At the r2SCAN ΔSCF on r2SCAN+rVV10 geometries level, a Sn atom (in C4H13N2OSn; bonded to 2 N and O, and to 2 O of the surface) of the adsorbed product of the step O-Sn(NMe2)3* + H2O → O-Sn(NMe2)2(OH)* + HNMe2 (earlier: Sn(NMe2)4 binds at O-H and loses NMe2 as HNMe2) on hydroxyl-terminated wurtzite ZnO(0001) with bridging OH at a surface density of 5.6 nm⁻² (coverage 0.92 per nm²) (remark: its lab check passed, but had no case like this; the slab has an unscreened polarization field; the slab's own field lowers the top's lines by roughly 0.2 eV against the substrate's; its calibration, in a metal, may not carry over; the product may have lower forms) shows a core-level Sn 3d5/2 binding energy (from the vacuum level of the adsorbate-free surface, calibrated to one measured line) of 489.29 eV.